Calculated properties

* CsInBr2 (R-3m): r²SCAN+rVV10+SOC electron effective mass m* 0.47 m₀
* Al3BAs2P2 (Fmm2): DFT (PBEsol) electron effective mass m* 0.33 m₀
* Tl2ZrBr6 (C2/m): DFT (PBEsol) electron effective mass m* 1.38 m₀
* LiAgHgSiSe3Te (P1): N12 electron effective mass m* 0.13 m₀
* SrCa2As2 (P-3m1): r2SCAN meta-GGA electron effective mass m* 0.71 m₀
* Sr6ZrSe8 (Fm-3m): DFT (PBEsol) electron effective mass m* 0.64 m₀
* SrPdO3 (P6_3mc): DFT (PBEsol) electron effective mass m* 1.80 m₀
* Be2Zn2TeS3 (Cm): HLE17 electron effective mass m* 0.32 m₀
* CaGeAs2 (I-42d): HSE06 hybrid DFT electron effective mass m* 0.42 m₀
* Sr4P2ClBr (P2/m): r²SCAN+D3(BJ)-ATM (remark: doubtful) electron effective mass m* 0.45 m₀
* Ag2ScGaSe2Te2 (C2): r²SCAN+D3(BJ)-ATM electron effective mass m* 0.77 m₀
* Ga2Al3PAs4 (R3m): WC electron effective mass m* 0.35 m₀
* barium hexafluorogermanate (BaGeF6) (R-3): optPBE-vdW electron effective mass m* 0.70 m₀
* AuAlSe2 (R-3m): DFT-LDA electron effective mass m* 0.15 m₀
* Cd4Zn3Se7 (R3m): DFT (PBEsol) electron effective mass m* 0.06 m₀
* Sr2In2O5 (P4/mmm): r2SCAN meta-GGA electron effective mass m* 0.22 m₀
* As2STeSe (P2/m): r²SCAN+rVV10 electron effective mass m* 0.13 m₀
* BaPbBiTaO6 (Cm): DFT (PBEsol) electron effective mass m* 0.58 m₀
* GaAl2BSb4 (Pm): DFT-LDA electron effective mass m* 0.21 m₀
* RaMg2SeS2 (Immm): DFT-LDA electron effective mass m* 0.40 m₀
* MgZr2O5 (Cmcm): r²SCAN+D3(BJ)-ATM electron effective mass m* 1.57 m₀
* BaSrO4 (Cmmm): r2SCAN meta-GGA electron effective mass m* 0.59 m₀
* SnHf2SiO8 (Cmmm): SG4 electron effective mass m* 0.39 m₀
* Sr3BiBr3 (Pm-3m): TASK electron effective mass m* 0.44 m₀
* Ga2Al3N5 (Imm2): PBEsol+D3(BJ) electron effective mass m* 0.25 m₀
* LuScV2O8 (I-4m2): DFT (PBEsol) electron effective mass m* 1.07 m₀
* Au2CdGeSe2S2 (P1): PBEsol+U electron effective mass m* 0.52 m₀
* CsRbScInO4 (P2/m): r²SCAN+D3(BJ) electron effective mass m* 0.57 m₀
* ZnBr3 (C2): HSE12 (remark: doubtful) electron effective mass m* 1.89 m₀
* Y2In2BN5 (R-3m): r²SCAN+rVV10 electron effective mass m* 0.17 m₀
* Au3TaSe4 (P-43m): HSE06 hybrid DFT electron effective mass m* 0.24 m₀
* ZrPtGe (F-43m): mBJ electron effective mass m* 1.20 m₀